{"compound": "Mg₂SeTe", "space_group": "R3̄m, rhombohedral", "system": "biaxial ε_∥ = -2.4%, (0001) plane", "method": "WC", "strain energy per atom [meV atom⁻¹]": 9.687, "average in-plane normal stress (+ tensile, − compressive) [GPa]": -2.865}
{"compound": "Mg₇S₂Se₃Te₂", "space_group": "R3m, rhombohedral", "system": "biaxial ε_∥ = +2%, (0001) plane", "method": "MACE-MPA-0 (machine-learned potential)", "strain energy per atom [meV atom⁻¹]": 5.689, "average in-plane normal stress (+ tensile, − compressive) [GPa]": 1.603}
{"compound": "Al5AsSb4", "space_group": "R3m", "system": "-1.6% biaxial strain in the (0001) plane", "method": "PET-MAD-S 1.6 (machine-learned potential)", "strain energy per atom [meV atom⁻¹]": 5.496, "average in-plane normal stress (+ tensile, − compressive) [GPa]": -1.976}
{"compound": "ω-titanium", "system": "uniaxial [11̄00] strain of +1.2%", "method": "PET-MAD-S 1.6 (machine-learned potential)", "strain energy per atom [meV atom⁻¹]": 1.102, "uniaxial stress (tension positive) [GPa]": 1.700}